{"compound": "S₃SeVZr", "space_group": "Pm, No. 6", "method": "LDA", "net spin moment [Bohr magnetons per atom]": 0.17}